Calculated properties

compound & system & functional & remark & isotropic Si-29 hyperfine coupling constant of the atom with the largest spin density, charge state 0 [MHz] \\
\hline
Si dangling bond back-bonded to two Si atoms and one O atom near the interface of a Si(001)/SiO₂/La-doped HfO₂ stack & 0.5 Å into the Si from interface 1, the upper (001) face of Si against SiO2 & HSE06 & one site in one model; this method missed its lab check & -461.4 \\